Q: What does r2SCAN give for YMg3Ga2 [Immm]?
A: The mass density is 3.85 g/cm³, the energy above the convex hull of competing phases is 38 meV/atom, the atomization energy per atom is 2.84 eV atom⁻¹ and the total DOS at the Fermi energy is 0.38 per eV per atom.

Task: estimate the r2SCAN result for Y3RuCu2 [P4/mmm].
Answer: mass density 6.71 g/cm³, energy above the convex hull of competing phases 5 meV/atom, atomization energy per atom 4.70 eV atom⁻¹ and total DOS at the Fermi energy 0.57 per eV per atom

Task: estimate the r2SCAN result for LiMg6ScO8 [Fm-3m].
Answer: mass density 3.56 g/cm³, energy above the convex hull of competing phases 27 meV/atom and atomization energy per atom 5.43 eV atom⁻¹

Q: What does PBE0 give for Sr7Mg16InO24 [Fmm2]?
A: The mass density is 4.26 g/cm³ and the energy above the convex hull of competing phases is 117 meV/atom.

Task: estimate the r2SCAN result for Ni3Cu2Al [P-3m1].
Answer: mass density 8.20 g/cm³, energy above the convex hull of competing phases 48 meV/atom, atomization energy per atom 4.46 eV atom⁻¹ and total DOS at the Fermi energy 0.59 per eV per atom

Q: What does r²SCAN+rVV10 give for Y3Sb2Te [Immm]?
A: The mass density is 6.01 g/cm³, the energy above the convex hull of competing phases is -7 meV/atom, the atomization energy per atom is 5.03 eV atom⁻¹ and the total DOS at the Fermi energy is 0.30 per eV per atom.

Task: estimate the r²SCAN+rVV10 result for K2Ag2ZrSe4 [C222].
Answer: mass density 4.57 g/cm³, energy above the convex hull of competing phases 27 meV/atom and atomization energy per atom 3.87 eV atom⁻¹

Q: What does r²SCAN+U give for NaCo3O6 [C2]?
A: The mass density is 4.32 g/cm³ and the energy above the convex hull of competing phases is 33 meV/atom.

Q: What does r2SCAN give for LiCa3RuO6 [R-3c]?
A: The mass density is 4.11 g/cm³, the energy above the convex hull of competing phases is -31 meV/atom and the atomization energy per atom is 5.35 eV atom⁻¹.

Task: estimate the r2SCAN result for orthorhombic zirconium ruthenium phosphide.
Answer: mass density 8.10 g/cm³, energy above the convex hull of competing phases -139 meV/atom, atomization energy per atom 6.34 eV atom⁻¹ and total DOS at the Fermi energy 0.60 per eV per atom

Task: estimate the r²SCAN+rVV10 result for BiScTe3 [P21/m].
Answer: mass density 6.33 g/cm³, energy above the convex hull of competing phases 26 meV/atom and atomization energy per atom 3.68 eV atom⁻¹

Q: What does r2SCAN give for Sr11SnV24O72 [Pm]?
A: The mass density is 4.26 g/cm³, the energy above the convex hull of competing phases is 16 meV/atom and the atomization energy per atom is 5.92 eV atom⁻¹.

Q: What does r2SCAN give for Y2Mo3Si4 [P21/c]?
A: The mass density is 6.36 g/cm³, the energy above the convex hull of competing phases is 7 meV/atom, the atomization energy per atom is 5.55 eV atom⁻¹ and the total DOS at the Fermi energy is 0.32 per eV per atom.

Q: What does r²SCAN+rVV10 give for La4Sb2Te [I-42d]?
A: The mass density is 6.86 g/cm³, the energy above the convex hull of competing phases is 36 meV/atom, the atomization energy per atom is 4.99 eV atom⁻¹ and the total DOS at the Fermi energy is 0.97 per eV per atom.

Task: estimate the r2SCAN result for Y2AuSe [Cmcm].
Answer: mass density 7.80 g/cm³, energy above the convex hull of competing phases 4 meV/atom, atomization energy per atom 5.05 eV atom⁻¹ and total DOS at the Fermi energy 0.47 per eV per atom

Task: estimate the r²SCANh result for Ag4Ga3Ru(SO4)8 [C2/m].
Answer: mass density 4.22 g/cm³ and energy above the convex hull of competing phases -7 meV/atom

Q: What does r2SCAN give for Pb3TiO5 [Pnma]?
A: The mass density is 7.79 g/cm³, the energy above the convex hull of competing phases is 153 meV/atom and the atomization energy per atom is 4.85 eV atom⁻¹.

Task: estimate the r2SCAN result for Cd31MoSe32 [Pm-3m].
Answer: mass density 6.91 g/cm³, energy above the convex hull of competing phases 108 meV/atom, atomization energy per atom 2.52 eV atom⁻¹ and total DOS at the Fermi energy 0.05 per eV per atom

Q: What does HSE06 give for TmAgMo2O8 [P4/nnc]?
A: The mass density is 6.23 g/cm³ and the energy above the convex hull of competing phases is 23 meV/atom.

Task: estimate the r²SCAN+rVV10 result for Sc4IrIn3 [P4/mmm].
Answer: mass density 7.29 g/cm³, energy above the convex hull of competing phases 80 meV/atom, atomization energy per atom 4.66 eV atom⁻¹ and total DOS at the Fermi energy 0.40 per eV per atom

As measured, Li3BN2 (α, tetragonal, P42212) has a density of 1.747 g/cm³ (calculated from X-ray cell).
Task: estimate the r2SCAN result for Li3BN2 [P42/mnm].
Answer: mass density 1.78 g/cm³, energy above the convex hull of competing phases -200 meV/atom and atomization energy per atom 4.37 eV atom⁻¹

Q: What does r2SCAN give for MoCoGe [Pnma]?
A: The mass density is 9.49 g/cm³, the energy above the convex hull of competing phases is 50 meV/atom, the atomization energy per atom is 4.81 eV atom⁻¹ and the total DOS at the Fermi energy is 0.47 per eV per atom.

Task: estimate the r2SCAN result for Mn4Fe3Al [Immm].
Answer: mass density 6.63 g/cm³, energy above the convex hull of competing phases 60 meV/atom, atomization energy per atom 3.85 eV atom⁻¹ and total DOS at the Fermi energy 0.55 per eV per atom

Task: estimate the r²SCAN+rVV10 result for ScHf3Si4 [Pmm2].
Answer: mass density 8.47 g/cm³, energy above the convex hull of competing phases 11 meV/atom, atomization energy per atom 6.32 eV atom⁻¹ and total DOS at the Fermi energy 0.38 per eV per atom